Computed values

bare Mo(110), MoOF4 adsorbed on a full inhibitor layer of aniline (bound by aniline → C6H6N* + ½ H2; 2.6 per nm²), 1.54 nm² cell
functional: r2SCAN+rVV10
remark: the adsorbed precursor is ionized, so this holds only at about one per cell
shortest distance from the molecule's F to an inhibitor's H: 1.81 angstrom
z(Mo, precursor) − z(top heavy atom, undisturbed layer): 2.9 angstrom
q_Bader of the adsorbed molecule: -0.89 e

amorphous SiO2 with 4.1 OH per nm², MoF6 adsorbed on a full inhibitor layer of trimethoxy(propyl)silane (bound by Si(nPr)(OMe)3 + H* → SiC5H13O2* + CH4O; 2.8 per nm²), less one molecule per cell,, 1.45 nm² cell
functional: r2SCAN+rVV10
remark: one patch of a glass that a learned potential made; the slab has a lower form
shortest distance from the molecule's F to an inhibitor's H: 2.43 angstrom
z(Mo, precursor) − z(top heavy atom, undisturbed layer): -1.4 angstrom
q_Bader of the adsorbed molecule: -0.06 e

clean (110) facet of W, MoF6 adsorbed on a full inhibitor layer of 3-hexyne (bound by hexyne → C6H9* + ½ H2; 3.4 per nm²), 1.48 nm² cell
functional: r2SCAN+rVV10
remark: the adsorbed precursor is ionized, so this holds only at about one per cell
shortest distance from the molecule's F to an inhibitor's H: 2.32 angstrom
z(Mo, precursor) − z(top heavy atom, undisturbed layer): 2.3 angstrom
q_Bader of the adsorbed molecule: -0.71 e